Computed values

compound	system	theory	remark	d(Si–N) between the attacked and leaving atoms [Å]	distance from the molecule-derived Cl to the attacked Si site [Å]	d(Cl_molecule–H_transferred) [Å]	d(N_leaving–H_transferred) [Å]
amorphous Hf2Si2O5N2	reaction Si-N + HCl → Si-Cl + H-N of one molecule with one Si-N bond, at one 1.7 Å bond picked as typical, with the attacked Si bonded to 2 O and 2 N, and the leaving N to 3 Si at angles of 122° and 123° to the bond, in the product	r2SCAN+rVV10	a learned potential made the glass; other bonds change too; the molecule splits at another bond first	3.98	2.10	1.87	1.03